Au<sub>2</sub>GeSe<sub>3</sub> [Cm] by DFT-PBEsol => density of electronic states g(E) within roughly 0.4 eV on either side of the Fermi level 0.344 states/eV per atom
C26H12Cl4GaS14 [P21/m] by rVV10 (remark: doubtful: the average over energy may be far from the value at the Fermi level itself, and can even change the other way) => density of electronic states g(E) within roughly 0.4 eV on either side of the Fermi level 0.056 states/eV per atom
MgCdScN [P2/m] by DFT-r2SCAN => density of electronic states g(E) within roughly 0.4 eV on either side of the Fermi level 0.618 states/eV per atom
MgMnPd<sub>2</sub> [R-3m] by AM05 => density of electronic states g(E) within roughly 0.4 eV on either side of the Fermi level 0.492 states/eV per atom, largest on-site spin moment 3.847 μB
ZrTi3Co2Ni2Ge4 [Pm], at 3 GPa by DFT-PBEsol => density of electronic states g(E) within roughly 0.4 eV on either side of the Fermi level 0.734 states/eV per atom
Zr2Ni12Si7 [P-3], -3.6% biaxial strain in the (11-20) plane by DFT-r2SCAN => density of electronic states g(E) within roughly 0.4 eV on either side of the Fermi level 0.466 states/eV per atom, energy relative to the unstrained structure 31.07 meV/atom, avg. in-plane stress (+ = tension) -11.76 GPa
Ca<sub>3</sub>Ni<sub>8</sub>Ga [R3m], under an applied pressure of 5 GPa by SOGGA => density of electronic states g(E) within roughly 0.4 eV on either side of the Fermi level 0.764 states/eV per atom
Nb<sub>3</sub>W<sub>6</sub>Ta<sub>2</sub>Mo [Immm], under an applied pressure of 1.5 GPa by HISS => density of electronic states g(E) within roughly 0.4 eV on either side of the Fermi level 0.537 states/eV per atom
Cd<sub>7</sub>S<sub>2</sub>SeTe<sub>4</sub> [R3m] by DFT-r2SCAN => density of electronic states g(E) within roughly 0.4 eV on either side of the Fermi level 0.234 states/eV per atom
Nb<sub>7</sub>Co<sub>6</sub> [R-3m], [1-100] axis strained uniaxially by -1% by DFT-PBEsol => density of electronic states g(E) within roughly 0.4 eV on either side of the Fermi level 1.076 states/eV per atom, energy relative to the unstrained structure 1.582 meV/atom, stress along the uniaxial loading direction (positive for tension) -3.189 GPa
Fe<sub>7</sub>Cr<sub>6</sub> [R-3m], +2% isotropic strain within the (0001) plane by DFT-PBEsol (remark: doubtful) => density of electronic states g(E) within roughly 0.4 eV on either side of the Fermi level 1.383 states/eV per atom, spin polarization ratio near the Fermi energy 0.93 %, largest on-site spin moment 0.974 μB, energy relative to the unstrained structure 13.19 meV/atom, avg. in-plane stress (+ = tension) 9.570 GPa
W<sub>2</sub>MnPd<sub>9</sub> [P4/mmm] by r²SCAN+rVV10 => density of electronic states g(E) within roughly 0.4 eV on either side of the Fermi level 0.649 states/eV per atom, spin polarization ratio near the Fermi energy 47.43 %, largest on-site spin moment 4.379 μB
Sn3Cd3Se5Te [P4mm], on the lattice of Sn3Ge3Se5Te by DFT-r2SCAN => density of electronic states g(E) within roughly 0.4 eV on either side of the Fermi level 0.149 states/eV per atom
Pd<sub>2</sub>AgCu<sub>3</sub> [I4/mmm], 56% unlike-species pairs, I4/mmm ordering by DFT-PBEsol => density of electronic states g(E) within roughly 0.4 eV on either side of the Fermi level 0.313 states/eV per atom, E − E(P4/mmm ordering) -5.606 meV/atom
KV<sub>2</sub>S<sub>2</sub>O [P4/mmm] by r²SCAN+D3(BJ)-ATM => density of electronic states g(E) within roughly 0.4 eV on either side of the Fermi level 0.291 states/eV per atom, largest on-site spin moment 1.695 μB
Ti<sub>8</sub>AgAuIn<sub>6</sub> [I4/mmm] by DFT-r2SCAN => density of electronic states g(E) within roughly 0.4 eV on either side of the Fermi level 0.886 states/eV per atom